{"compound": "rock salt cadmium sulphide", "method": "GW (G₀W₀@PBE)", "theoretical bandgap [eV]": 1.27, "observed": "CdS (phase not stated): band gap = 2.3 eV (Pt-loaded photocatalyst)"}
{"compound": "BeTe", "space_group": "F-43m", "method": "PBE0", "theoretical bandgap [eV]": 3.36, "observed": "band gap = 2.8 eV"}